Simulation summary

Calculations on TaNbOs8 in Pm with r²SCAN yield a net magnetization of 0.00 Bohr magnetons per atom.
Calculations on ZnFeO2 in Pna21 with r²SCANh yield a calculated minimum direct band gap of 0.24 eV, a density of 5.31 g/cm³ and an E_compound − E_competing phases of 92 meV/atom.
With r²SCAN, we obtain for the (118) surface of tetragonal Ta5Re2Os8Al5 intermetallic in I4/mmm, No. 139 an E_surf of 3.21 J/m^2.
Calculations on tetragonal NiAu3 intermetallic in P4/nmm, No. 129 with r²SCAN yield an atomic volume of 15.8 A^3/atom.
Calculations on cubic Mn3SiB in Pm-3m, No. 221 with r²SCAN yield a formation energy of -0.03 eV per atom.
With HSE, we obtain for monoclinic lithium magnesium molybdenum nitride (LiMgMoN3) in Cc, No. 9 a calculated energy band gap of 3.11 eV.
With r²SCAN, we obtain for rhombohedral CoNiCu3 intermetallic in R-3m, No. 166 a modulus of rigidity of 72 GPa and a modulus of elasticity in tension of 191 GPa.
Calculations on the (71-2) surface of Li5Cd2In2Bi5 in C2/m with r²SCAN+rVV10 yield an E_surf of 0.41 J/m^2.
Calculations on tetragonal strontium tin selenide (SrSnSe2) in P4/mmm, No. 123 with r²SCAN+rVV10 yield an atomic volume of 28.7 A^3/atom.
With r²SCAN, we obtain for the cubic SiF4(100) surface in I-43m, No. 217 an E_surf of 0.06 J/m^2.
With r²SCAN+rVV10, we obtain for monoclinic Si3PS in C2/m, No. 12 a formation energy of -0.21 eV per atom.
With r²SCAN+rVV10, we obtain for tetragonal copper zinc oxide (Cu3ZnO4) in P42/mmc, No. 131 an atomic volume of 10.9 A^3/atom.
Calculations on the Heusler ScPt2Sn(110) surface with r²SCAN yield an E_surf of 1.00 J/m^2.
With r²SCAN+rVV10, we obtain for orthorhombic GeSeS3 in Pbcm, No. 57 a net magnetization of 0.00 Bohr magnetons per atom.
Calculations on cubic lutetium cadmium nitride (Lu3CdN) in Pm-3m, No. 221 with r²SCAN yield a modulus of rigidity of 79.6 GPa and a modulus of elasticity in tension of 189 GPa.
With r²SCAN+rVV10, we obtain for tetragonal platinum tin sulfide (PtSnS2) in I4/mmm, No. 139 an atomic volume of 20.3 A^3/atom.
Calculations on orthorhombic ordered Hg0.5Zn0.5F2 in Cmc21, No. 36 with r²SCAN yield a clamped-ion permittivity ε_∞ computed with the r2SCAN functional of 2.95.
With r²SCAN+U, we obtain for trigonal copper iron aluminum oxide (Cu4FeAl3O8) in P-3m1, No. 164 a net magnetization of 0.00 Bohr magnetons per atom.
With GGA-PBEsol, we obtain for cubic TiTaMn2 intermetallic in Fm-3m, No. 225 a bulk elastic modulus of 228 GPa.
With r²SCAN, we obtain for tetragonal chromium titanium oxide (CrTiO4) in I41md, No. 109 a formation energy of -2.70 eV per atom.
Calculations on triclinic Nb2SeS2 in P-1, No. 2 with r²SCAN+rVV10 yield a net magnetization of 0.00 Bohr magnetons per atom.
With r²SCAN, we obtain for tetragonal KCuFe2Se4·H2O in P41, No. 76 a calculated energy band gap of 0.65 eV.
Calculations on triclinic Bi2SiTe5 in P-1, No. 2 with r²SCAN+rVV10 yield a formation energy of -0.20 eV per atom.
With r²SCAN, we obtain for orthorhombic palladium carbide (Pd2C) in Cmcm, No. 63 a density of 9.61 g/cm³, an E_compound − E_competing phases of 96 meV/atom, a cohesive energy of 5.18 eV per atom and a total DOS at the Fermi energy of 1.10 per eV per atom.